DFT results

[DFT (r2SCAN)] In-Ga-Zn oxide (amorphous, 1:4:1 metal atomic ratio), H atom (neighbours Ga at 1.57 Å (which has 3 O); nearest O at 2.40 and 2.73 Å) at an O vacancy with one H 3.1 Å away (charge -1; as H on metal; the missing O was bonded to 3 Ga; the metals nearest to the vacant site are Ga at 1.6 Å, Ga at 2.3 Å, Ga at 2.6 Å, Ga at 3.0 Å and Zn at 3.2 Å) (remark: such values missed their lab check, which had only other elements; a learned potential made the glass; it may ionize in a larger cell; metals trap two of the electrons, and in HSE06 such forms are almost never as stable as charge +1; includes a lasting rearrangement of the glass): quadrupole coupling C_Q of ²H = 0.079 MHz, field-gradient asymmetry η = 0.17
[LAK on r2SCAN geometries] In-Ga-Zn oxide (amorphous, 3:2:1 metal atomic ratio), H atom (neighbours Zn at 1.64 Å (which has 3 O), Ga at 1.72 Å (4 O); nearest O at 2.50 and 2.55 Å) at an O vacancy holding one H (charge +1; as H on metal; the missing O was bonded to 1 In, 1 Ga and 1 Zn; nearest metals Ga at 1.8 Å, Zn at 1.9 Å, In at 2.3 Å, Ga at 3.2 Å and Ga at 3.5 Å) (remark: such values missed their lab check, which had only other elements; a learned potential made the glass): quadrupole coupling C_Q of ²H = 0.086 MHz, field-gradient asymmetry η = 0.10
[DFT (r2SCAN)] amorphous Ga2O3, H atom (neighbours Ga at 1.54 Å (which has 5 O), Ga at 2.13 Å (3 O); nearest O at 2.32 and 2.52 Å) at an O vacancy holding one H (charge -1; as H on metal; the missing O was bonded to 3 Ga; nearest metals Ga at 1.7 Å, Ga at 1.7 Å, Ga at 2.0 Å, Ga at 3.3 Å and Ga at 3.3 Å) (remark: such values missed their lab check, which had only other elements; a learned potential made the glass; metals trap two of the electrons): quadrupole coupling C_Q of ²H = 0.089 MHz, field-gradient asymmetry η = 0.01
[LAK on r2SCAN geometries] amorphous InGaZnO4 of low density (5.24 g/cm³), H atom (neighbours In at 1.75 Å (which has 4 O); nearest O at 2.51 and 2.61 Å) at an O vacancy holding one H (charge -1; as H on metal; the missing O was bonded to 1 In, 1 Ga and 1 Zn; nearest metals Ga at 1.5 Å, Zn at 1.7 Å, In at 2.3 Å, Zn at 3.0 Å and Zn at 3.3 Å) (remark: such values missed their lab check, which had only other elements; a learned potential made the glass; it may ionize in a larger cell; metals trap two of the electrons, and in HSE06 such forms are almost never as stable as charge +1): quadrupole coupling C_Q of ²H = 0.059 MHz, field-gradient asymmetry η = 0.12